Calculated properties

compound; space group; case; functional; remark; result
MgYTl; -; (10-10)-oriented film, t ≈ 13 Å, outermost Tl atoms replaced with In; r²SCAN+rVV10; -; density of states within about 0.2 eV of the Fermi level 0.614 states/eV per atom
tetragonal CrRu5Si4(101); P4/mmm; 8.5 Å slab; PBEsol; not the ground state; computed band gap 0.0 eV
orthorhombic Ti5Sn(100); Cmmm; 6.0 Å slab; SOGGA; -; work function 3.9 eV
monoclinic LiMgCl2Br; P21/m; -; rVV10; without LO-TO splitting; highest zone-center phonon frequency 350 cm⁻¹
orthorhombic Pd6MgIn; Cmmm; -; LDA; -; computed band gap 0.0 eV
Sn2SSe2Te; C2/m; Cl substituting for Te, 1 in 4; WC; doubtful: it includes the strain energy of another functional's geometry; substitution energy -1.5 eV
monoclinic MgZr3Ni8; Cm; neutral V_Ni center (site 4 of 4), 36-atom cell, chemical potentials of the pure elements; PBEsol; doubtful: it relaxed to a cell whose proportions differ from the given one's by over 8%; formation energy 2.4 eV
orthorhombic SrCu2O3; Cmmm; Se_O center (6-fold site), on 1 of 18 sublattice sites; optPBE-vdW; -; density of states within about 0.4 eV of the Fermi level 0.312 states/eV per atom
SrAu6Ge; R-3m; (11-20) surface, 10.3 Å film; HISS; -; density of states within about 0.2 eV of the Fermi level 0.204 states/eV per atom
orthorhombic RuPt4NiGe4; Amm2; neutral V_Pt center (site 2 of 2), 30-atom cell, chemical potentials of the pure elements; HSE06; doubtful: it includes the strain energy of another functional's geometry; formation energy 1.6 eV
rhombohedral Lu2PbCl2; R-3m; 2D form, 2 layers thick; rVV10; -; density of states within about 0.2 eV of the Fermi level 0.242 states/eV per atom
Fe6BSi2; P31m; -; PBEsol+DMFT; -; "largest lasting moment of a d shell in the paramagnet 1.543 μB; largest instantaneous moment of a d shell 2.146 μB"